Compound & Symmetry & Case & Theory & Remark & Largest principal self-force constant with all other atoms frozen [eV/Å²] & Intermediate principal value of the onsite force-constant tensor Φ$_{ii}$ (all other atoms clamped) [eV/Å²] & on-site force constant along the softest direction (all other atoms fixed) [eV/Å²] \\
\hline
alpha-Al2O3 & R-3c & C on Al's site next to Si on Al's site, charge -1, C1 symmetry, atom: the defect's C, with 2 O and 1 Si as neighbours & r2SCAN & - & 45.8 & 25.7 & 17.8 \\
zinc-blende GaAs & F-43m & Cu on Ga's site next to O on As's site, charge -1, C3v symmetry, atom: the defect's O, with 3 Ga as neighbours & r2SCAN & - & 8.84 & 8.83 & 3.77 \\
ferroelectric orthorhombic hafnium oxide & - & defect pair of a Hf vacancy and a H interstitial defect (V$_{Hf}$–H$_{i}$), charge -1, C1 symmetry, atom: the defect's O, with 1 O and 3 Hf as neighbours & r2SCAN & - & 24.6 & 15.6 & 5.01 \\
c-silicon & - & defect pair of a substitutional S dopant and a Cl interstitial defect (S$_{Si}$–Cl$_{i}$), charge 0, Cs symmetry, atom: the defect's Cl, with 1 Si as neighbours & r2SCAN & - & 15.7 & 2.54 & 0.86 \\
wurtzite aluminum nitride & P6$_3$mc & defect pair of interstitial N and interstitial N (N$_{i}$–N$_{i}$), charge -1, C1 symmetry, atom: one of the defect's two N, with 1 N and 3 Al as neighbours & r2SCAN & the defect has a further local mode, which wasn't calculated & 49.6 & 28.2 & 14.0 \\